First-principles data

*CHOH → *CH + *OH on the Al-terminated (101̄1) facet of Ni₂Al₃ was studied in harmonic transition-state theory on r²SCAN+rVV10//rev-vdW-DF2 (remark: the same calculation in rev-vdW-DF2 missed its lab check on barriers), where its log10(kf/s⁻¹) at 200 °C equals 11.6, its log10(kf/s⁻¹) at 300 °C equals 11.9, its log10(kf/s⁻¹) at 400 °C equals 12.2 and its base-10 logarithm of the per-site reverse rate constant in s⁻¹ at 300 °C and unit coverages equals -16.0.
Within r²SCAN+rVV10, the reaction Hf-O + CH3OH → Hf-OCH3 + H-O of one molecule with one Hf-O bond in glassy HfSiO₄ (at one 2 Å bond picked for a low transition state, with the attacked Hf bonded to 6 O, and the leaving O to 1 Si and 1 Hf at an angle of 164° to the bond, with the molecule beside it, before it reacts) (remark: a learned potential made the glass; other bonds change too) is found to have a net Bader charge of the hafnium atom under attack of 2.66 e, a Bader charge on the leaving O atom of -1.49 e, a Bader charge on the O atom of the molecule of -1.26 e and a net atomic charge of the transferred H from Bader analysis of 0.68 e.
an additional Ag atom in phosphosilicate glass (PSG) containing one P atom for every eight Si atoms (defect charge -1, energetically preferred site of each cell, arithmetic mean over cells) was studied in r2SCAN (remark: the glass is a bond-switching model), where its Bader charge on the Ag atom equals 0.55 e and its net magnetic moment (spin) equals 0.0 μB.
S at the O site near the interface of a-Al₂O₃ on ML MoS₂ (distance to interface 1 = 6.6 Å, in a-Al₂O₃, Al coordination number 3) was studied in r²SCAN+rVV10 (remark: one site in one model; a metastable level in HSE06; includes a wider rearrangement of the stack; the same calculation in HSE06 missed its lab check), where its ε(+2/+1) − E_VBM (monolayer MoS₂) equals 1.19 eV.
Within LAK on r²SCAN geometries, cubic BN (F-43m) with Se at 6.25% of the N positions and a dopant density of 5.3 × 10²¹ /cm³ (neutral dopants in a periodic supercell, undoped r2SCAN lattice parameters, without SOC) (remark: not checked against measurements) is found to have a doping-induced valence band edge shift (aligned at the host cores) of 0.333 eV, a spectral weight retained by the valence band edge of 83 %, a Se character of the VBM of 16 %, a ΔEC on doping (host-core aligned) of -0.476 eV, an unfolded spectral weight of the conduction band minimum of 97 % and a CBM weight on Se of 11 %.
Within HSE06 ΔSCF, a Si atom (bonded to 1 O at 1.66 Å, 2 Ge at 2.35 to 2.36 Å and 1 Si at 2.42 Å; bonded to the added O; 0.7 Å into the Si0.75Ge0.25 from the Si0.75Ge0.25/SiO2 interface at the channel's lower face) at a Si dangling bond (backed by two Ge and one Si) with added OH (charge 0; 0.3 Å into the amorphous SiO2 from the Si0.75Ge0.25/SiO2 interface at the channel's lower face) in a stack of HfO₂/SiO₂ on (001) Si₀.₇₅Ge₀.₂₅ coherently strained to silicon (remark: atoms' shifts narrowly missed their lab check; one small model of the interface; the alloy is an ordered stand-in; the frozen core made Si's shifts 12% too large in test molecules) is found to have a Si 2p core-level shift relative to the same atom in the defect-free structure of 0.79 eV.
Within HSE06 on r²SCAN geometries, an O atom (bonded to 1 In and 2 Ga; 2.76 Å from the defect) at an O vacancy (charge 0; the missing O was bonded to 3 Ga; nearest metals Ga at 1.4 Å, Ga at 1.7 Å, Ga at 2.4 Å, Ga at 3.5 Å and In at 3.6 Å) in In-Ga-Zn oxide (amorphous, 1:4:1 metal atomic ratio) (remark: such values missed their lab check; a learned potential made the glass) is found to have a ¹⁷O quadrupole coupling C_Q (eQV_zz/h) of 3.73 MHz.
Within binary-encounter-Bethe (BEB) theory on G0W0 levels//ωB97X-D3(BJ), gaseous AsEt3 (name: triethylarsine) (remark: not checked against measurements) is found to have a total cross section for ionization by electron impact at 10 eV of 0.398 Å², a total cross section for ionization by electron impact at 12 eV of 1.34 Å², a total cross section for ionization by electron impact at 15 eV of 3.78 Å², a total cross section for ionization by electron impact at 20 eV of 9.13 Å², a total cross section for ionization by electron impact at 30 eV of 16.6 Å² and a total cross section for ionization by electron impact at 50 eV of 22.2 Å².
Within rev-vdW-DF2, an ordered monolayer of the sulfonic acid C8H18O3S (R-SO3H → RSO3* + ½ H2, R = octyl) on pristine (111) facet of Ag (Γ = 3.47 molecules nm⁻², 1/cell) is found to have a number of gauche defects in the chains of 0 per cell, a mean number of adsorbate–substrate bonds of 3 per molecule and an average O–Ag bond length (molecule–surface) of 2.36 Å.
the proton dissociation step [Ni(NH₂OH)(H₂O)₅]^2+ <=> [Ni(NH₂OH)(OH)(H₂O)₄]^+ + H^+ in water (ligand, in any protonation state: hydroxylamine) was studied in r²SCAN-D4/SMD//B3LYP-D4 with no outer waters and a literature proton hydration energy (remark: the same calculation in ωB97M-V/SMD missed its lab check; the method's mean absolute error on like measurements is 4.0 log units), where its acid dissociation exponent at 25 °C equals 5.4.
Within r2SCAN, interstitial Zr in α-quartz GeO2 (P3121) (in the lowest form on its migration path) (remark: not checked against measurements) is found to have an algebraically smallest eigenvalue of Pij, the elastic dipole tensor, in the +2 charge state with EF at the valence-band edge (positive if the crystal expands) of 2.0 eV, an intermediate principal value of the elastic dipole tensor (positive = expansive) for charge state +2, Fermi level at the VBM of 4.9 eV and a maximum principal elastic dipole, charge +2, EF − E_VBM = 0 (positive for expansion) of 11.7 eV.
Within HSE06, a near-interface V_As in a pseudomorphic In₀.₅Al₀.₅As/In₀.₅Ga₀.₅As(001) heterostructure (5.1 angstroms inside the In₀.₅Al₀.₅As from interface 1, at a site with 2 Al and 2 In bonds) (remark: one site in one model; the defect moves or rebonds away from this site) is found to have a total spin moment in charge state -3 of 0.00 μB and a shortest distance between neighboring atoms across the vacancy, Al-In, charge state -3 of 2.67 Å.
An ordered monolayer of the amine C4H11N (R-NH2 → RNH2*, R = butyl) on bare La₂O₃(0001) in its hexagonal polymorph (Γ = 4.99 molecules nm⁻², 2/cell) was studied in r²SCAN+rVV10 on rev-vdW-DF2 geometries (remark: not checked against measurements), where its energy change per molecule on reaction of the gas with the uncoated surface (negative if energy is released) equals -0.88 eV.
An N atom (bonded to 2 C and Zr, and to Ga of the surface; N-C 1.47 Å, N-Zr 2.35 Å, N-surface Ga 2.16 Å) of intact adsorbed ZrCp(NMe2)3 on OH-terminated amorphous InGaZnO₄ (6.9 OH nm⁻²) (coverage 0.86 × 10¹⁴ cm⁻²) was studied in PBEsol ΔSCF on r²SCAN+rVV10 geometries (remark: not checked against measurements; one small patch, and a learned potential made the glass; the surface is metastable, as it has a lower form; at best metastable, as a reacted form is lower), where its N 1s core-level shift (CLS) vs. gas-phase CpZr(NMe2)3 N bonded to 2 C and Zr, mean of 3 alike atoms equals 0.18 eV.
Within DD-PBE0 on HSE06 geometries, Zn_Y in cubic yttrium oxide (Ia3̄, #206) (charge +1, spin 1, on the Y site with 6 O at a mean 2.28 Å, about C2 symmetry, nucleus: Y with 6 O at 2.21 to 2.34 Å, 2.34 Å from the atom with the most spin, mean of 2 alike) (remark: a lower, rearranged state exists) is found to have a ∫(ρ↑ − ρ↓) dV over the atom's Voronoi cell of -0.007 electrons.
polar orthorhombic (Pca21) ZrO2 with Al on 6.25% of the cation sites and H on 3.12% of the anion sites (stress-free, one quasi-random Zr30Al2O62H2 cell, single domain, axis 1 the long one and 3 along the polarization as counted from fluorite) was studied in r2SCAN (remark: not checked against measurements), where its elastic constant C11 equals 328 GPa, its elastic constant C22 equals 372 GPa, its elastic constant C33 equals 360 GPa, its elastic constant C23 equals 124 GPa, its elastic constant C13 equals 98 GPa and its elastic constant C12 equals 129 GPa.
Within rev-vdW-DF2, the band of the antisymmetric C-H stretch of CH3 bonded to N (2 modes per cell) at the reacting site after the step SiMe3(NMe2) → SiMe3* + NMe2* on bare Cu(100) (1.0 nm² cell) (remark: not checked against measurements; the product may have lower forms) is found to have an IR intensity per cell with the field normal to the surface of 0.6 km/mol.
Ni_Si in sinoite (disilicon dinitride oxide) (charge -1, spin 3/2, about C1 symmetry, nucleus: Si with 1 O at 1.59 Å and 3 N at 1.73 to 1.74 Å, 3.15 Å from the atom with the most spin) was studied in HSE06 (remark: the isotropic part lacks core polarization), where its weakest principal silicon-29 hyperfine coupling equals -3.64 MHz, its ²⁹Si A-tensor principal component of second-largest magnitude equals -3.75 MHz and its ²⁹Si A-tensor eigenvalue of greatest magnitude equals -6.71 MHz.
Within r²SCAN-D4//ωB97X-D3(BJ), the gas-phase abstraction Rh(EtCp)(cod) + CH3 → Rh(cyclo[C(CHCH3)CHCHCHCH])(cod) + CH4 (cod: 1,5-cyclooctadiene) (remark: the same calculation in ωB97M-V missed its lab check on activation energies) is found to have an activation enthalpy at 298 K relative to the separated reactants on the doublet surface of 21.6 kJ/mol.
Within PBEsol, diffusion of the Ge interstitial or interstitialcy along the Σ19 (331)[1-10] symmetric tilt grain boundary in diamond-cubic Si (charge 0) (remark: not checked against measurements; a filled level lies in the conduction band, so the defect's own charge may not be the cell's) is found to have a migration energy along [116̄] of 1.41 eV, a migration barrier along the easiest direction, referenced to bulk of -0.45 eV and a migration barrier in the easiest direction minus the bulk's, plus the segregation energy of -1.59 eV.
Within PBEsol, the band of the antisymmetric Si-C stretch of CH3 bonded to Si (mixed with the Al-O stretch of OH bonded to two Al; rock of CH3 bonded to Si; 2 modes per cell) at the reacting site before the step O-SiMe3* + TiCl4 → O-TiCl3* + SiMe3Cl (earlier: SiMe3(NMe2) binds at O-H and loses NMe2 as HNMe2) on hydroxyl-terminated α-Al₂O₃(0001) (15.3 μ-OH/nm²) (A_cell = 1.4 nm²) (remark: not checked against measurements) is found to have an IR intensity per cell with the field normal to the surface of 30 km/mol.
Within transition-state theory on RPBE with r²SCAN+rVV10's prefactor, a single tungsten adatom at the B-type step edge, with its triangular microfacet, on osmium (0001) (remark: the same calculation in r2SCAN+rVV10 missed its lab check on barriers) is found to have a rate constant k(25 °C) per path for terrace hops of 1.4 s⁻¹, a rate constant k(100 °C) per path for terrace hops of 410 s⁻¹, a rate constant k(250 °C) per path for terrace hops of 260000 s⁻¹ and a rate constant k(400 °C) per path for terrace hops of 9.5e+06 s⁻¹.
The reaction AsH2C(CH3)3(g) → AsHC(CH3)3* + H* (dissociative adsorption; AsHC(CH3)3 goes to the Ga atom and H to the As atom) at two bonded surface atoms (bare Ga and bare As) on clean GaAs(110) (1.35 nm² cell) was studied in r²SCAN+rVV10 (remark: this method missed its lab check on barriers), where its Ea from the adsorbed state equals 1.21 eV, its transition-state energy relative to the separated reactants equals 0.19 eV and its activation energy of the reverse reaction equals 1.00 eV.
Within harmonic transition-state theory on r²SCAN+rVV10//rev-vdW-DF2, CH₃CHCH₂(ads) → CH₂CHCH₂(ads) + H(ads) on Si-terminated IrSi(011), axes b < a < c, at an Si precoverage of 15.3 nm⁻² (lateral cell area: 1.57 nm²) (remark: the same calculation in rev-vdW-DF2 missed its lab check on clean surfaces' barriers; the surface itself rearranges; the barrier may be too high, as the path starts above the reactants' lowest state; the layer is metastable) is found to have a log10(kf/s⁻¹) at 200 °C of -3.6, a log10(kf/s⁻¹) at 300 °C of -0.6 and a log10(kf/s⁻¹) at 400 °C of 1.5.